DFT-r2SCAN predicts that intermetallic Sr4AuGa3 in Pmm2 has an electron occupation of the 5d subshell per gold atom of 9.7, a centroid of the occupied Au 5d PDOS (EF = 0) of -4.87 eV, an electron occupation of the 4s subshell per gallium atom of 1.5, a centroid of the occupied Ga 4s PDOS (EF = 0) of -5.97 eV, an electron occupation of the 4p subshell per gallium atom of 2.9 and a centroid of the occupied Ga 4p PDOS (EF = 0) of -1.55 eV.

DFT-r2SCAN predicts that SrFeZr2N4 in Cmcm has an electron occupation of the 3d subshell per iron atom of 6.2, a centroid of the occupied Fe 3d PDOS (EF = 0) of -4.02 eV, an electron occupation of the 4d subshell per zirconium atom of 2.2, a centroid of the occupied Zr 4d PDOS (EF = 0) of -4.17 eV, an electron occupation of the 2p subshell per nitrogen atom of 4.3 and a centroid of the occupied N 2p PDOS (EF = 0) of -4.20 eV.

r²SCAN+rVV10 gives Cu2SiTe3 in Fdd2 an electron occupation of the 3d subshell per copper atom of 9.8, an occupied Cu 3d band centre relative to the VBM of -2.75 eV, an electron occupation of the 3p subshell per silicon atom of 2.5, an electron occupation of the 5s subshell per tellurium atom of 1.8, an occupied Te 5s band centre relative to the VBM of -12.21 eV and an electron occupation of the 5p subshell per tellurium atom of 4.4.

DFT-r2SCAN predicts that intermetallic HfTiZn6 in P4/mmm has an electron occupation of the 5d subshell per hafnium atom of 4.1, a centroid of the occupied Hf 5d PDOS (EF = 0) of -1.90 eV, an electron occupation of the 3d subshell per titanium atom of 3.4, a centroid of the occupied Ti 3d PDOS (EF = 0) of -1.29 eV, an electron occupation of the 3d subshell per zinc atom of 9.9 and a centroid of the occupied Zn 3d PDOS (EF = 0) of -7.28 eV.

r²SCAN+rVV10 predicts that C9H18CoN3OS2 in P-1 has an electron occupation of the 2p subshell per nitrogen atom of 3.1, an occupied N 2p band centre relative to the VBM of -6.48 eV, an electron occupation of the 1s subshell per hydrogen atom of 0.7, an occupied H 1s band centre relative to the VBM of -6.43 eV, an electron occupation of the 3d subshell per cobalt atom of 7.5 and an occupied Co 3d band centre relative to the VBM of -1.83 eV.

DFT-r2SCAN predicts that intermetallic LaRh2Sn4 in Pnma has an electron occupation of the 5d subshell per lanthanum atom of 2.4, a centroid of the occupied La 5d PDOS (EF = 0) of -2.96 eV, an electron occupation of the 4f subshell per lanthanum atom of 0.2, a centroid of the occupied La 4f PDOS (EF = 0) of -1.78 eV, an electron occupation of the 4d subshell per rhodium atom of 8.5 and a centroid of the occupied Rh 4d PDOS (EF = 0) of -2.65 eV.

DFT-r2SCAN predicts that intermetallic Sc2Ru4Al3 in P-3m1 has an electron occupation of the 3d subshell per scandium atom of 1.8, a centroid of the occupied Sc 3d PDOS (EF = 0) of -2.03 eV, an electron occupation of the 4d subshell per ruthenium atom of 7.5, a centroid of the occupied Ru 4d PDOS (EF = 0) of -1.98 eV, an electron occupation of the 3p subshell per aluminum atom of 2.1 and a centroid of the occupied Al 3p PDOS (EF = 0) of -3.05 eV.

DFT-r2SCAN gives intermetallic Sr2ZnGa4Al3 in P-4m2 an electron occupation of the 3p subshell per aluminum atom of 2.3 and a centroid of the occupied Al 3p PDOS (EF = 0) of -3.40 eV.

r²SCAN+rVV10 gives C12H17NO4S in P2_1 an electron occupation of the 2p subshell per carbon atom of 2.7, an occupied C 2p band centre relative to the VBM of -4.78 eV, an electron occupation of the 1s subshell per hydrogen atom of 0.6, an occupied H 1s band centre relative to the VBM of -5.71 eV, an electron occupation of the 2p subshell per oxygen atom of 4.7 and an occupied O 2p band centre relative to the VBM of -3.42 eV.

DFT-r2SCAN gives intermetallic Cu2AuAl in Pmmn an electron occupation of the 3d subshell per copper atom of 9.8, a centroid of the occupied Cu 3d PDOS (EF = 0) of -3.18 eV, an electron occupation of the 5d subshell per gold atom of 9.6, a centroid of the occupied Au 5d PDOS (EF = 0) of -5.73 eV, an electron occupation of the 3p subshell per aluminum atom of 2.7 and a centroid of the occupied Al 3p PDOS (EF = 0) of -4.25 eV.

DFT-r2SCAN gives TiTa(PO4)3 in R3c an electron occupation of the 3d subshell per titanium atom of 1.9, an occupied Ti 3d band centre relative to the VBM of -3.89 eV, an electron occupation of the 5d subshell per tantalum atom of 2.3, an occupied Ta 5d band centre relative to the VBM of -4.80 eV, an electron occupation of the 3p subshell per phosphorus atom of 1.0 and an occupied P 3p band centre relative to the VBM of -5.26 eV.

r²SCAN+rVV10 gives Cs2Cu2AuBr6 (cesium copper gold bromide) in C2/m an electron occupation of the 5p subshell per cesium atom of 6.0, a centroid of the occupied Cs 5p PDOS (EF = 0) of -8.05 eV, an electron occupation of the 3d subshell per copper atom of 9.7, a centroid of the occupied Cu 3d PDOS (EF = 0) of -1.62 eV, an electron occupation of the 5d subshell per gold atom of 9.6 and a centroid of the occupied Au 5d PDOS (EF = 0) of -3.53 eV.

r²SCAN+rVV10 predicts that K2Sm2PaSe6 in C2/m has an electron occupation of the 3p subshell per potassium atom of 6.0, an occupied K 3p band centre relative to the VBM of -14.61 eV, an electron occupation of the 5d subshell per samarium atom of 1.8, an electron occupation of the 6d subshell per protactinium atom of 2.4, an electron occupation of the 5f subshell per protactinium atom of 1.8 and an occupied Pa 5f band centre relative to the VBM of -1.05 eV.

DFT-r2SCAN predicts that La2RuPd3Ge4 (lanthanum ruthenium palladium germanide) in P-4m2 has an electron occupation of the 4d subshell per palladium atom of 9.2, a centroid of the occupied Pd 4d PDOS (EF = 0) of -3.87 eV, an electron occupation of the 4s subshell per germanium atom of 1.4, a centroid of the occupied Ge 4s PDOS (EF = 0) of -8.91 eV, an electron occupation of the 4p subshell per germanium atom of 2.7 and a centroid of the occupied Ge 4p PDOS (EF = 0) of -3.30 eV.

DFT-r2SCAN gives KBiTe2O8 in C2/c an electron occupation of the 5s subshell per tellurium atom of 0.7, an occupied Te 5s band centre relative to the VBM of -10.00 eV, an electron occupation of the 5p subshell per tellurium atom of 1.3, an occupied Te 5p band centre relative to the VBM of -5.73 eV, an electron occupation of the 2p subshell per oxygen atom of 5.0 and an occupied O 2p band centre relative to the VBM of -2.63 eV.

DFT-r2SCAN predicts that intermetallic AcPd2Al3 in P6/mmm has an electron occupation of the 3p subshell per aluminum atom of 2.2 and a centroid of the occupied Al 3p PDOS (EF = 0) of -3.08 eV.

DFT-r2SCAN gives Hf2Ru3In in P4/mmm an electron occupation of the 5d subshell per hafnium atom of 2.8, a centroid of the occupied Hf 5d PDOS (EF = 0) of -2.57 eV, an electron occupation of the 4d subshell per ruthenium atom of 7.4, a centroid of the occupied Ru 4d PDOS (EF = 0) of -2.09 eV, an electron occupation of the 5s subshell per indium atom of 1.0 and a centroid of the occupied In 5s PDOS (EF = 0) of -6.38 eV.

r²SCAN+rVV10 predicts that C20H8N2S4 in P2_1/c has an electron occupation of the 3p subshell per sulfur atom of 3.7 and an occupied S 3p band centre relative to the VBM of -3.64 eV.

r²SCAN+U predicts that Mg14NiCrO16 (magnesium nickel chromium oxide) in Pmmm has an electron occupation of the 3d subshell per nickel atom of 8.3, an occupied Ni 3d band centre relative to the VBM of -5.05 eV, an electron occupation of the 3d subshell per chromium atom of 4.5, an occupied Cr 3d band centre relative to the VBM of -3.07 eV, an electron occupation of the 2p subshell per oxygen atom of 5.5 and an occupied O 2p band centre relative to the VBM of -5.83 eV.

DFT-r2SCAN gives La5Sc4 in I4/mmm an electron occupation of the 5d subshell per lanthanum atom of 2.5, a centroid of the occupied La 5d PDOS (EF = 0) of -0.96 eV, an electron occupation of the 4f subshell per lanthanum atom of 0.1, a centroid of the occupied La 4f PDOS (EF = 0) of -0.55 eV, an electron occupation of the 3d subshell per scandium atom of 1.6 and a centroid of the occupied Sc 3d PDOS (EF = 0) of -0.76 eV.

DFT-r2SCAN gives Sc4Sb3P in Cmmm an electron occupation of the 3p subshell per phosphorus atom of 4.2 and a centroid of the occupied P 3p PDOS (EF = 0) of -2.87 eV.

DFT-r2SCAN gives Ba3SrSb2O9 in P-3m1 an electron occupation of the 2p subshell per oxygen atom of 5.2 and an occupied O 2p band centre relative to the VBM of -1.70 eV.

DFT-r2SCAN predicts that intermetallic Sr4RhPd in C2/c has an electron occupation of the 4d subshell per rhodium atom of 9.0, a centroid of the occupied Rh 4d PDOS (EF = 0) of -1.61 eV, an electron occupation of the 4d subshell per palladium atom of 9.7 and a centroid of the occupied Pd 4d PDOS (EF = 0) of -2.63 eV.

r²SCAN+U predicts that Na2CoGa2O6 (sodium cobalt gallium oxide) in C2/m has an electron occupation of the 3d subshell per cobalt atom of 6.9, an occupied Co 3d band centre relative to the VBM of -3.28 eV, an electron occupation of the 4s subshell per gallium atom of 0.5, an occupied Ga 4s band centre relative to the VBM of -5.20 eV, an electron occupation of the 4p subshell per gallium atom of 0.7 and an occupied Ga 4p band centre relative to the VBM of -3.42 eV.